{"compound": "Mo (molybdenum)", "space_group": "Im-3m, cubic", "system": "interstitial O paired with Cl substituting for Mo, 108-site cell, 2.71 Å separation, no common host neighbours, O with 5 Mo neighbours", "method": "r2SCAN meta-GGA", "shortest O-Mo interatomic distance [Å]": 1.94}